Simulation summary

According to r2SCAN, the (11-20) surface of Ba3P2S8 (barium tetrathiophosphate) (P-3m1, No. 164) has a specific surface energy of 0.29 J m⁻².
According to r2SCAN, the (11-24) surface of Sr3SbBO3 (P63/mmc) has a specific surface energy of 0.87 J m⁻².
According to r2SCAN, B2 Ge1 Ta5(110) surface (I4/mcm, No. 140) has a specific surface energy of 3.14 J m⁻².
At the r2SCAN level, B1 P1 Si2(112) surface (I-42d, No. 122) shows a specific surface energy of 1.66 J m⁻².